Calculated properties

* Na3OCl (Pm-3m), +1.5% biaxial strain in the (001) plane, other dimensions held: rSCAN theoretical electronic band gap 2.56 eV
* antifluorite rubidium selenide (Fm3̄m), ε_biax = +1.5% in the (001) plane, all other strains zero: SevenNet-0 (machine-learned potential) elastic strain energy 2.020 meV atom⁻¹, mean biaxial stress (tension positive) 0.467 GPa
* half-Heusler ScNiSb: DFT-PBEsol V/N 18.3 A^3/atom
* TiMoHfC (P63mc): DFT-PBE (remark: doubtful: it includes the strain energy of another functional's geometry) formation energy per atom -0.27 eV per atom